* hexagonal SrZnOSe [P6₃mc]: r2SCAN magnetic moment 0.00 μB per atom